First-principles data

formula, space group, system, method, average DOS within approximately ±0.4 eV of the Fermi level [states/eV per atom]
Hf3Se2Te4, No. 156, "v(Hf)^0 center (site 2 of 3), simulation box of 36 atoms", rev-vdW-DF2, 0.357
Y2Cu3InGa4, No. 21, -, BEEF-vdW, 0.377